Computed values

- Ca$_{3}$Ag$_{4}$Ge$_{4}$(114) (space group Immm, No. 71), top layer Ag, then Ge: DFT-r2SCAN Δz of surface Ag (positive away from the slab center) -0.63 Å
- double perovskite Sr$_{2}$YbSbO$_{6}$(10-1), top layer O, then O and O: DFT-r2SCAN Δz of surface O (positive away from the slab center) -0.36 Å
- ScAl(BO$_{3}$)$_{2}$(01-12) (space group R-3, No. 148), top layer BO, then 2 O, from the bulk band edges: DFT-HSE06 electron affinity (EA) 2.83 eV
- ordered Hf$_{0.5}$Zr$_{0.5}$O$_{2}$ (space group Pc, No. 7), La–Ta complex ($\mathrm{La_{Hf}}$–$\mathrm{Ta_{Hf}}$), long-range-ordered alloy: DFT-r2SCAN (remark: some electrons of La_Hf–Ta_Hf(-3) may be the host's own) E(3-/2-) - E$_{VBM}$ 4.43 eV
- CuNb2O6 (space group Pbcn): DFT-r2SCAN energy above the convex hull 6 meV per atom, crystal binding energy relative to isolated atoms 6.17 eV/atom, ρ 5.64 g/cm3 [experimental value: CuNb2O6 (phase not stated): density = 5.6 g/cm³]
- Sb$_{2}$TeSe$_{2}$(01-15) (space group R-3m, No. 166), top layer Se, then Sb$_{2}$Te, from the bulk band edges: r2SCAN+rVV10 ionization potential 4.70 eV
- Na3CoO3 (space group P-1), (100) surface, ending in Na over Co: r2SCAN+U Δz of surface Na (positive away from the slab center) -0.06 Å
- half-Heusler TaCoSn, Co vacancy ($\mathrm{V_{Co}}$): r2SCAN with HSE06 band edges ZPL energy for electron capture by the +2 charge state 1.21 eV, E$_{rel}$ (e⁻ capture at q = +2) 0.05 eV, emission maximum assuming radiative electron capture by a center of charge +2 1.16 eV, photoluminescence linewidth at 300 K for recombination of a conduction-band electron with the defect in charge state +2 0.12 eV
- monoclinic AlNbO$_{4}$ (space group C2/m, No. 12), Tb on the Nb site ($\mathrm{Tb_{Nb}}$): r2SCAN with HSE06 band edges (remark: further charges may be stable; 4f levels left out) E(-/0) - E$_{VBM}$ 2.27 eV, E$_{CBM}$ - E(-/0) 2.40 eV, E(2-/-) - E$_{VBM}$ 2.78 eV, E$_{CBM}$ - E(2-/-) 1.89 eV
- B2CNdRh2 (space group I4/mmm), Va_Rh^0, Rh-rich: DFT-r2SCAN E$_{form}$ 1.80 eV
- V$_{8}$C$_{7}$ (space group P4$_{3}$32, No. 212), single C ↔ V site swap, charge: 0: DFT-r2SCAN (remark: ends as another defect, in which an exchanged atom lies far from the site that it was given) energy cost of swapping two nearby atoms 9.02 eV
- Cu$_{2}$CdSiSe$_{3}$S(010) (space group Cm, No. 8), top layer Cu, then Se, from the bulk band edges: DFT-r2SCAN ionization potential 5.42 eV
- Fe2InO4 (space group P2/c), (30-1) surface, ending in O (out of InO2) over Fe, O (out of InO2), Fe, O, InO (out of InO2), O, Fe, O, InO (out of InO2) and O, from the bulk band edges: DFT-r2SCAN ionization potential 4.63 eV
- Sr$_{2}$Zr$_{7}$O$_{16}$(11-23) (space group R-3, No. 148), top layer 2 O, then 3 O, from the bulk band edges: DFT-r2SCAN electron affinity (EA) 2.05 eV
- InGaZnO4 (space group P2/m), vacancy of In next to a vacancy of O, an ordered alloy: PBE0 metastable E(0/+) - E$_{VBM}$ 0.78 eV
- diamond cubic Si (space group Fd-3m), As on Si's site next to interstitial N: DFT-HSE06 complex binding energy ($\mathrm{As_{Si}}$[+] + $\mathrm{N_{i}}$[+] -> ($\mathrm{As_{Si}}$-$\mathrm{N_{i}}$)[2+], positive = bound) -0.18 eV, complex binding energy ($\mathrm{As_{Si}}$[+] + $\mathrm{N_{i}}$[-] -> ($\mathrm{As_{Si}}$-$\mathrm{N_{i}}$)[0], positive = bound) 0.85 eV
- MgZrZn$_{3}$(021) (space group Cmcm, No. 63), top layer half a plane of Zn, then Mg: DFT-r2SCAN work function φ 3.84 eV
- Ca$_{2}$Fe$_{3}$O$_{8}$ (space group P-1, No. 2), neutral Fe vacancy ($\mathrm{V_{Fe}}$), Wyckoff 2i, x = 0.49, y = 0.29, z = 0.02, iron-rich growth: r2SCAN+U E$_{form}$ 6.14 eV
- HfOS (space group P213), Hf vacancy: r2SCAN with HSE06 band edges (remark: further charges may be stable) ZPL energy for electron capture by the -3 charge state 2.07 eV, E$_{rel}$ (e⁻ capture at q = -3) 0.62 eV, average vibrational quantum for electron capture by a centre of charge -3 38 meV, lower limit on the Huang–Rhys factor for electron capture by a center of charge -3 16.3, classical electron capture barrier for charge state -3 0.85 eV, emission maximum assuming radiative electron capture by a center of charge -3 1.45 eV
- BaSn$_{2}$S$_{5}$(010) (space group Pccn, No. 56), top layer S, then Sn, from the bulk band edges: r2SCAN+rVV10 electron affinity (EA) 4.45 eV
- Na$_{2}$CaP$_{2}$S$_{6}$·8H$_{2}$O(10-1) (space group C2/c, No. 15), top layer 4 H, then S: r2SCAN+rVV10 work of cleavage 35.4 meV/Å^2, mean in-plane tensile surface stress 0.4 N/m
- Cu2CdGeSeS3 (space group Cm), neutral Se vacancy, Se-rich: DFT-r2SCAN unrelaxed formation energy E$_{f}$ 2.94 eV, total moment difference (final − initial) 0.0 μ_B
- alpha-V$_{2}$O$_{5}$, S on the O site ($\mathrm{S_{O}}$), 4e site (0.25, 0.1, 0.49): r2SCAN+rVV10 with HSE06 band edges (remark: further charges may be stable) zero-phonon line for hole capture in charge state +2 2.00 eV, relaxation energy E$_{rel}$ (hole capture, initial charge +2) 0.90 eV, average vibrational quantum for hole capture by a center of charge +2 68 meV, S (Huang–Rhys, lower bound) for h⁺ capture at q = +2 13.2, classical NMP hole-capture barrier (initial charge state +2) 0.34 eV, photoluminescence peak energy for radiative recombination of a valence-band hole with the defect in charge state +2 1.10 eV
- RbYbS2 (space group R-3m), (10-11) surface, ending in half a plane of Rb over S: r2SCAN+rVV10 local moment on the ytterbium atoms nearest the surface 0.73 μ_B
- Y$_{4.5}$Zr$_{1.5}$FeSb$_{2}$ (space group P-62m, No. 189), random substitutional alloy: r2SCAN+rVV10 average magnitude of the local Y spin moment (atomic spheres) 0.17 μ_B, average magnitude of the local Zr spin moment (atomic spheres) 0.15 μ_B, average magnitude of the local Fe spin moment (atomic spheres) 2.40 μ_B
- ZnTiN$_{2}$(101) (space group I-42d, No. 122), top layer half a plane of N, then Zn: DFT-r2SCAN theoretical E$_{gap}$ at the surface 0.80 eV
- V$_{0.5}$Sc$_{0.5}$B$_{2}$ (space group P6/mmm, No. 191), random substitutional alloy: DFT-r2SCAN atomic volume 8.8 A^3/atom
- CuNbO3 (space group P21/c), N on O's site, site 4e at 0.05 0.06 0.81, in the growth that favours it most: r2SCAN with HSE06 band edges E$_{form}$ (E$_{F}$ at midgap) 2.86 eV
- Ag$_{3}$F$_{8}$(010) (space group P2$_{1}$/c, No. 14), top layer F, then Ag and F, from the bulk band edges: DFT-r2SCAN ionization potential 9.61 eV
- Zn3Mn3O8 (space group C2/m), (001) surface, ending in half a plane of Mn over Zn: DFT-r2SCAN mean in-plane tensile surface stress -1.3 N/m
- Heusler YPd$_{2}$Sb, neutral Pd vacancy ($\mathrm{V_{Pd}}$), Pd-rich growth conditions: DFT-r2SCAN (remark: Another defect let the crystal relax to a form that is 12 meV per atom lower, so the crystal is unstable at 0 K) unrelaxed formation energy E$_{f}$ 0.22 eV, total moment difference (final − initial) 0.0 μ_B
- ordered Sn$_{0.25}$Ge$_{0.75}$O$_{2}$ (space group Immm, No. 71), O vacancy ($\mathrm{V_{O}}$), 4j, frac. coords. 0.5 0 0.31: r2SCAN with HSE06 band edges number of unpaired electrons (q = +2) 0.00, number of unpaired electrons (q = +1) 1, number of unpaired electrons (q = 0) 0.00